transition-state theory on optB88-vdW//r2SCAN+rVV10 predicts that the reaction HfCl4 → HfCl4* (between the inhibitors) at a full inhibitor layer of pinacolborane (bound by HBpin + H* → BC6H12O2* + H2; 3.3 per nm²), less one molecule per cell, on amorphous HfO$_{2}$ surface with an OH density of 6.7 nm⁻² (1.19 nm² supercell, gas pressure 10 Pa) (remark: not checked against measurements; from a constrained structure, not a true saddle; one patch of a glass that a learned potential made; the top may be a constrained point on the way into the layer; with estimated vibrations) has a log10[k(250 °C)/s⁻¹] for the adsorbed precursor state reacting of 11.1.
transition-state theory on optB88-vdW//r2SCAN+rVV10 predicts that the reaction Ru(EtCp)2 → C14H17Ru* + H* (by C-H scission; Ru(EtCp)2 = bis(ethylcyclopentadienyl)ruthenium) at a full inhibitor layer of 1-hexene (bound by BuCHCH2 → C6H11* + ½ H2; 4.4 per nm²) on clean Ru(0001) (1.57 nm² supercell, gas pressure 10 Pa) (remark: not checked against measurements; with estimated vibrations) has an Arrhenius activation energy of the reaction from the adsorbed state at 250 °C of 1.93 eV, a log10[k(250 °C)/s⁻¹] for the adsorbed precursor state reacting of -5.7, a log10 of the back-reaction rate constant in s⁻¹ at 250 °C of 8.0 and a log10 of the reactive sticking coefficient at 250 °C of -16.0.
r2SCAN+rVV10 gives HfCl4 adsorbed on a full inhibitor layer of 3-hexyne (bound by hexyne + H* → C6H11*; 2.7 per nm²) on amorphous WO$_{3}$ with 4.1 OH/nm² (model of the native oxide on W) (1.46 nm² supercell) (remark: not checked against measurements; one patch of a glass that a learned potential made) a molecular E$_{ads}$, negative for exothermic adsorption of -0.61 eV.
rev-vdW-DF2//r2SCAN+rVV10 gives H2 adsorbed on β-Si3N4(0001) with 6.0 OH and 6.0 NH per nm², carrying the product of O-H* + Ru(PhEt)(Et-chd) → O-Ru(PhEt)(Et-chd·H)* (1.50 nm² supercell) (remark: not checked against measurements; the slab has a lower form) a molecular E$_{ads}$, negative for exothermic adsorption of -0.09 eV.
transition-state theory on HSE06-D3(BJ)//r2SCAN+rVV10 predicts that the reaction O-H* + RuCp2 → O-Ru(C5H5)* + CpH (RuCp2 = bis(cyclopentadienyl)ruthenium) on dried a-SiO$_{2}$ with strained, exposed Si sites and 1.4 free OH/nm² (1.45 nm² supercell, gas pressure 10 Pa) (remark: not checked against measurements; one patch of a glass that a learned potential made; the slab has a lower form) has a −k$_{B}$ d ln k$_{des}$/d(1/T) of the gaseous product at 250 °C of 1.36 eV and a decadic logarithm of the rate constant for release of the gaseous product from the surface in s⁻¹ at 250 °C of 5.4.
optB88-vdW//r2SCAN+rVV10 predicts that the reaction Mo(CO)6 → Mo(CO)5* + CO* at a full inhibitor layer of acetic acid (bound by AcOH → C2H3O* + O* + ½ H2; 3.9 per nm²) on clean Mo(110) (1.54 nm² supercell) (remark: not checked against measurements; from a constrained structure, not a true saddle; other bonds change too) has an energy of the transition state with respect to the separated reactants of 0.74 eV, an activation barrier relative to the adsorbed state of 1.43 eV and an inhibitor-induced shift in transition-state energy (inhibited minus uninhibited surface, each at its best site) of 5.06 eV.
transition-state theory on ωB97M-V//r2SCAN+rVV10 predicts that the reaction O-H* + HfCl4 → O-HfCl3* + HCl at a full inhibitor layer of (dimethylamino)trimethylsilane (bound by SiMe3(NMe2) + H* → SiC3H9* + C2H7N; 3.4 per nm²), less one molecule per cell, on OH/H-terminated Si(100)-(2×1) (one of each per dimer, all OH on the same side of the dimer row) (1.18 nm² supercell, gas pressure 10 Pa) (remark: not checked against measurements; from a constrained structure, not a true saddle; with estimated vibrations) has a lg(r$_{net}$ / s⁻¹) per site, competing pathways excluded, T = 150 °C of -0.7, a lg(r$_{net}$ / s⁻¹) per site, competing pathways excluded, T = 250 °C of -0.4 and a lg(r$_{net}$ / s⁻¹) per site, competing pathways excluded, T = 350 °C of -0.5.
transition-state theory on r2SCAN+rVV10 gives the reaction [C2H5O]* + HfCl4 → Cl* + [C2H5O]HfCl3 at a full inhibitor layer of ethanol (bound by EtOH + OH* → C2H5O* + H2O; 3.4 per nm²) on amorphous MoO3 with 4.1 OH per nm² (a model of molybdenum's native oxide) (1.46 nm² cell, gas at 10 Pa) (remark: not checked against measurements; from a constrained structure, not a true saddle; one patch of a glass that a learned potential made; with estimated vibrations) an Arrhenius activation energy of the reaction from the adsorbed state at 250 °C of 1.14 eV, a log10 of the frequency factor for reaction of the adsorbed molecule in s⁻¹ at 250 °C of 13.1, a log10[k(250 °C)/s⁻¹] for the adsorbed precursor state reacting of 2.1, a log10 of the back-reaction rate constant in s⁻¹ at 250 °C of 9.6 and a log10 of the reactive sticking coefficient at 250 °C of -0.1.
rev-vdW-DF2//r2SCAN+rVV10 predicts that the reaction O-H* + MoO2(acac)2 → O-MoO(OH)(acac)2* (MoO2(acac)2 = bis(acetylacetonato)dioxomolybdenum) on native copper oxide modeled as Cu$_{2}$O(100) with 5.6 bridging OH nm⁻² (1.43 nm² supercell) (remark: r2SCAN+rVV10 missed its lab check on barriers; a higher saddle may lie on the way; an unconfirmed saddle; crowded by its periodic images) has an activation barrier relative to the adsorbed state of 1.20 eV.
rev-vdW-DF2//r2SCAN+rVV10 predicts that an inhibitor layer of butylphosphonic acid (bound by BuPO3H2 + OH* → PC4H10O3* + H2O) on disordered RuO2 layer on Ru(0001), with 3.8 OH per nm² (a model of ruthenium's native oxide) (1.57 nm² cell) (remark: r2SCAN+rVV10 missed its lab check on layers' densities and losses; its electronic state is in doubt; one patch of a glass that a learned potential made; sensitive to the site) has a saturated surface coverage, with filling stopped when sites run out or the energy gain per further molecule is more than 1.5 eV below that of the first of 3.8 molecules per nm².
rev-vdW-DF2//r2SCAN+rVV10 predicts that the reaction Ru(EtCp)(dmpd) → C14H19Ru* + H* (by C-H scission, with the H going to the surface's N; Ru(EtCp)(dmpd) = (2,4-dimethylpentadienyl)(ethylcyclopentadienyl)ruthenium) on clean c-TaN(100), distorted (1.54 nm² supercell) (remark: not checked against measurements; a structure isn't fully relaxed; its electronic state is in doubt; the ideal slab's distortion is peculiar to this cell) has a reaction energy from the separated reactants to the adsorbed products, with the surface annealed of -1.63 eV.
rev-vdW-DF2//r2SCAN+rVV10 gives (cyclopentadienyl)tris(dimethylamido)hafnium adsorbed on a full inhibitor layer of 1-octanethiol (bound by OctSH → C8H17S* + ½ H2; 6.1 per nm²), less one molecule per cell, on clean W(110) (1.48 nm² supercell) (remark: not checked against measurements) a molecular E$_{ads}$, negative for exothermic adsorption of -0.54 eV.
transition-state theory on rev-vdW-DF2//r2SCAN+rVV10 gives the reaction Ru(EtCp)2 → C14H17Ru* + H* (by C-H scission, and then H2O leaves to the gas; Ru(EtCp)2 = bis(ethylcyclopentadienyl)ruthenium) at a full inhibitor layer of 3-hexyne (bound by hexyne + H* → C6H11*; 2.8 per nm²) on wurtzite-type CoO(0001) surface with a bridging OH coverage of 5.7 nm⁻² (model of the native oxide of Co) (1.40 nm² supercell, gas pressure 10 Pa) (remark: not checked against measurements; from a constrained structure, not a true saddle; the highest top is that of the by-product's leaving; the true top may be higher; this method nearly closes the oxide's gap; with estimated vibrations) a lg(r$_{net}$ / s⁻¹) per site, competing pathways excluded, T = 150 °C of -26.0, a lg(r$_{net}$ / s⁻¹) per site, competing pathways excluded, T = 250 °C of -21.3 and a lg(r$_{net}$ / s⁻¹) per site, competing pathways excluded, T = 350 °C of -18.0.
optB88-vdW//r2SCAN+rVV10 predicts that the reaction MoO2Cl2 → MoOCl2* + O* at a full inhibitor layer of aniline (bound by aniline → C6H6N* + ½ H2; 3.0 per nm²) on clean Rh(111) (0.99 nm² supercell) (remark: not checked against measurements; an unconfirmed saddle; its electronic state is in doubt; r2SCAN+rVV10's magnetism here may be an artefact) has an energy of the transition state with respect to the separated reactants of 0.28 eV, an activation barrier relative to the adsorbed state of 1.34 eV and an inhibitor-induced shift in transition-state energy (inhibited minus uninhibited surface, each at its best site) of 1.32 eV.
optB88-vdW//r2SCAN+rVV10 predicts that the reaction C4H3S* + H2O → thiophene + OH* at a full inhibitor layer of thiophene (bound by thiophene → C4H3S* + ½ H2; 4.7 per nm²) on clean Cu(111) (1.48 nm² supercell) (remark: r2SCAN+rVV10 missed its lab check on layers' densities and losses; the reference surface relaxed to a lower form; the surface rearranged as it relaxed) has a ΔE$_{rxn}$ (separated reactants → adsorbed products) of -0.79 eV, a ΔE$_{rxn}$ (separated reactants → separated products) of -0.09 eV and a byproduct desorption energy, E$_{des}$ of 0.70 eV.
optB88-vdW//r2SCAN+rVV10 predicts that the reaction O-H* + HfCp(NMe2)3 → O-Hf(C5H5)(NMe2)2* + HNMe2 (HfCp(NMe2)3 = (cyclopentadienyl)tris(dimethylamido)hafnium) on SiC (4H polytype, (0001) surface, one OH bound to each top Si) (0.98 nm² supercell) (remark: not checked against measurements; on the hexagonally stacked one of this polytype's two terraces) has a ΔE$_{rxn}$ (separated reactants → separated products) of -0.98 eV and an E(separated products) − E(separated reactants), with the surface annealed of -1.06 eV.
rev-vdW-DF2//r2SCAN+rVV10 predicts that the reaction C6H13S* + H2 → HexSH + H* at a full inhibitor layer of hexanethiol (bound by HexSH → C6H13S* + ½ H2; 5.6 per nm²) on bare TiN(100) (1.78 nm² cell) (remark: r2SCAN+rVV10 missed its lab check on layers' densities and losses; a higher saddle may lie on the way) has an energy of the transition state with respect to the separated reactants of 1.16 eV and a largest step barrier relative to a minimum on the path of 0.69 eV.
optB88-vdW//r2SCAN+rVV10 gives the reaction Ge-H* + SiH3Cl → Ge-Cl* + SiH4 on (2×1)-reconstructed Si$_{0.5}$Ge$_{0.5}$(100) with each dimer atom capped by one H (1.22 nm² supercell) (remark: not checked against measurements; one random arrangement of the alloy) a ΔE$_{rxn}$ (separated reactants → adsorbed products) of -0.24 eV, a ΔE$_{rxn}$ (separated reactants → separated products) of -0.02 eV and a byproduct desorption energy, E$_{des}$ of 0.22 eV.
optB88-vdW//r2SCAN+rVV10 predicts that the reaction C10H23Si* + H2 → C10H24Si + H* at a full inhibitor layer of (dimethylamino)dimethyl(octyl)silane (bound by SiMe2(nOct)(NMe2) + H* → SiC10H23* + C2H7N; 2.7 per nm²) on amorphous Al2O3 with 7.2 OH per nm² (1.11 nm² cell) (remark: r2SCAN+rVV10 missed its lab check on layers' densities and losses; one patch of a glass that a learned potential made; the slab has a lower form) has a ΔE$_{rxn}$ (separated reactants → adsorbed products) of 0.97 eV, a ΔE$_{rxn}$ (separated reactants → separated products) of 2.52 eV and a byproduct desorption energy, E$_{des}$ of 1.54 eV.
transition-state theory on r2SCAN+rVV10 (no better than guessing on published processes) predicts that the initial uptake of bis(ethylbenzene)molybdenum with no inhibitor on bare Mo(110) versus bare amorphous Al2O3 (precursor at 10 Pa) (remark: this method missed its lab check on sticking probabilities; first steps on ideal surfaces, not a film's selectivity; one patch of a glass that a learned potential made; the limits are for a further step that takes 1 s or no time; this approach missed its lab check on selectivity; uptake on Mo(110) may be too high; uptake on bare Al2O3 is rough) has a lower limit of log10 of the uptake rate on molybdenum (110) over that on bare Al$_{2}$O$_{3}$ at 150 °C of 0.0, a lower limit of log10 of the uptake rate on molybdenum (110) over that on bare Al$_{2}$O$_{3}$ at 250 °C of 0.0, an upper limit of log10 of the uptake rate on Mo(110) over that on bare Al$_{2}$O$_{3}$ at 150 °C of 5.5 and an upper limit of log10 of the uptake rate on Mo(110) over that on bare Al$_{2}$O$_{3}$ at 250 °C of 6.0.
transition-state theory on r2SCAN+rVV10 gives the reaction CoCp(CO)2 → Co(C5H5)(CO)* + CO* (CoCp(CO)2 = dicarbonyl(cyclopentadienyl)cobalt) at a full inhibitor layer of aniline (bound by aniline → C6H6N* + ½ H2; 2.0 per nm²) on clean Co(0001) (1.47 nm² supercell, gas pressure 10 Pa) (remark: not checked against measurements; from a constrained structure, not a true saddle; the inhibitors move aside, over an unknown barrier; the top may be a constrained point on the way into the layer; with estimated vibrations) an Arrhenius activation energy of the reaction from the adsorbed state at 250 °C of 0.37 eV, a log10 of the frequency factor for reaction of the adsorbed molecule in s⁻¹ at 250 °C of 12.1, a log10[k(250 °C)/s⁻¹] for the adsorbed precursor state reacting of 8.4, a log10 of the back-reaction rate constant in s⁻¹ at 250 °C of -7.1 and a log10 of the reactive sticking coefficient at 250 °C of -2.2.